DFT results

We ran r2SCAN+D3(BJ) on Al3As4B [P-4m2, tetragonal] and found that its calculated minimum direct band gap is 1.148 eV.